Computed values

Q: What does r2SCAN+rVV10 give for tetragonal ordered HgTe<sub>0.5</sub>S<sub>0.5</sub> [P-4m2]?
A: The Hg–S nearest-neighbor distance is 2.60 Å and the Hg–Te nearest-neighbor distance is 2.79 Å.

Task: estimate the r2SCAN+rVV10 result for cubic InTe [Pm-3m].
Answer: In–Te nearest-neighbor distance 3.32 Å

Task: estimate the r²SCAN result for CaCu5-type LaCo<sub>5</sub>.
Answer: shortest Co–Co distance 2.43 Å and La–Co nearest-neighbor distance 2.97 Å

Task: estimate the r²SCAN result for Pb2ZrTiO6 [R3m].
Answer: Ti–O nearest-neighbor distance 1.89 Å, Zr–O nearest-neighbor distance 2.01 Å and Pb–O nearest-neighbor distance 2.44 Å

Q: What does r²SCAN give for rhombohedral NiCr<sub>3</sub>(SO<sub>4</sub>)<sub>6</sub> [R3]?
A: The S–O nearest-neighbor distance is 1.45 Å, the Cr–O nearest-neighbor distance is 1.93 Å and the Ni–O nearest-neighbor distance is 2.01 Å.

Task: estimate the r²SCAN result for BiTaO4 [Pnna].
Answer: Ta–O nearest-neighbor distance 1.89 Å and Bi–O nearest-neighbor distance 2.14 Å

Q: What does r²SCAN give for hexagonal InTaSe<sub>2</sub> [P-6m2]?
A: The Ta–Se nearest-neighbor distance is 2.59 Å and the In–Se nearest-neighbor distance is 3.01 Å.

Q: What does r2SCAN+U give for Ti3O5 [P2/c]?
A: The Ti–O nearest-neighbor distance is 1.83 Å.

Q: What does r2SCAN+U give for monoclinic CoB<sub>2</sub>O<sub>4</sub> [C2/c]?
A: The B–O nearest-neighbor distance is 1.44 Å and the Co–O nearest-neighbor distance is 2.07 Å.

Task: estimate the r2SCAN+rVV10 result for monoclinic TlUTe<sub>2</sub>Br [P2<sub>1</sub>/m].
Answer: U–Br nearest-neighbor distance 2.72 Å, U–Te nearest-neighbor distance 3.03 Å and Tl–Te nearest-neighbor distance 3.36 Å

Task: estimate the r²SCAN result for hexagonal Sr<sub>5</sub>(PO<sub>4</sub>)<sub>3</sub>F [P6<sub>3</sub>/m].
Answer: P–O nearest-neighbor distance 1.54 Å, Sr–F nearest-neighbor distance 2.41 Å and Sr–O nearest-neighbor distance 2.50 Å

Q: What does r²SCAN give for alpha-Al<sub>2</sub>O<sub>3</sub> [R-3c]?
A: The Al–O nearest-neighbor distance is 1.86 Å.

Task: estimate the r2SCAN+rVV10 result for monoclinic TiS<sub>3</sub> [P2<sub>1</sub>/m].
Answer: shortest S–S distance 2.04 Å and Ti–S nearest-neighbor distance 2.46 Å

Task: estimate the r²SCAN result for monoclinic BaSbF<sub>6</sub> [C2/m].
Answer: Sb–F nearest-neighbor distance 2.04 Å and Ba–F nearest-neighbor distance 2.60 Å

Q: What does r2SCAN+rVV10 give for orthorhombic ZnBrCl [Pmm2]?
A: The Zn–Cl nearest-neighbor distance is 2.29 Å and the Zn–Br nearest-neighbor distance is 2.41 Å.

Task: estimate the r²SCAN result for η-Mn3N2 [I4/mmm].
Answer: Mn–N nearest-neighbor distance 1.93 Å

Q: What does r²SCAN give for Sc4S3 [Cmmm]?
A: The Sc–S nearest-neighbor distance is 2.55 Å.

Q: What does r2SCAN+rVV10 give for triclinic Tl<sub>2</sub>AuAsBr<sub>6</sub> [P1]?
A: The Au–Br nearest-neighbor distance is 2.42 Å, the As–Br nearest-neighbor distance is 2.46 Å and the Tl–Au nearest-neighbor distance is 3.12 Å.

Q: What does r2SCAN+rVV10 give for hexagonal Te [P6<sub>3</sub>mc]?
A: The shortest Te–Te distance is 3.04 Å.

Q: What does r2SCAN+rVV10 give for tetragonal BaMnC [P4/nmm]?
A: The Mn–C nearest-neighbor distance is 2.01 Å and the Ba–C nearest-neighbor distance is 3.13 Å.

Q: What does r2SCAN+U give for Ca2VO3 [P-3m1]?
A: The V–O nearest-neighbor distance is 2.22 Å and the Ca–O nearest-neighbor distance is 2.35 Å.

Task: estimate the r²SCAN result for Sr4V2O9 [P-3c1].
Answer: V–O nearest-neighbor distance 1.79 Å and Sr–O nearest-neighbor distance 2.35 Å

Q: What does r2SCAN+rVV10 give for rhombohedral Th<sub>8</sub>Co<sub>3</sub>IrSe<sub>4</sub> [R-3m]?
A: The Th–Co nearest-neighbor distance is 2.77 Å, the Th–Ir nearest-neighbor distance is 2.83 Å and the Th–Se nearest-neighbor distance is 3.10 Å.

Task: estimate the r²SCAN result for orthorhombic ZrNb<sub>2</sub>C<sub>3</sub> [Immm].
Answer: Nb–C nearest-neighbor distance 2.25 Å and Zr–C nearest-neighbor distance 2.28 Å

Task: estimate the r2SCAN+rVV10 result for monoclinic VS<sub>3</sub> [P2<sub>1</sub>/m].
Answer: shortest S–S distance 2.04 Å and V–S nearest-neighbor distance 2.36 Å

Q: What does r2SCAN+rVV10 give for TiGeSe4 [Cmc21]?
A: The shortest Se–Se distance is 2.32 Å, the Ge–Se nearest-neighbor distance is 2.44 Å and the Ti–Se nearest-neighbor distance is 2.63 Å.

Q: What does r²SCAN give for cubic Y<sub>2</sub>O<sub>3</sub>?
A: The Y–O nearest-neighbor distance is 2.25 Å.

Q: What does r2SCAN+rVV10 give for tetragonal Sr<sub>2</sub>RhIrSi<sub>2</sub> [P-4m2]?
A: The Ir–Si nearest-neighbor distance is 2.38 Å, the Rh–Si nearest-neighbor distance is 2.38 Å and the Sr–Si nearest-neighbor distance is 3.23 Å.

Task: estimate the r²SCAN result for rhombohedral MgPdF<sub>6</sub> [R-3].
Answer: Pd–F nearest-neighbor distance 1.91 Å and Mg–F nearest-neighbor distance 1.99 Å

Task: estimate the r2SCAN+rVV10 result for monoclinic Cu(IO<sub>3</sub>)<sub>2</sub>·2H<sub>2</sub>O [P2<sub>1</sub>/c].
Answer: H–O nearest-neighbor distance 0.99 Å, I–O nearest-neighbor distance 1.82 Å and Cu–O nearest-neighbor distance 1.94 Å

Task: estimate the r²SCAN result for B19 MoIr [Pmma].
Answer: Mo–Ir nearest-neighbor distance 2.71 Å

Q: What does r2SCAN+rVV10 give for triclinic YPSe<sub>2</sub>S<sub>2</sub> [P-1]?
A: The P–S nearest-neighbor distance is 2.07 Å, the P–Se nearest-neighbor distance is 2.16 Å and the Y–S nearest-neighbor distance is 2.80 Å.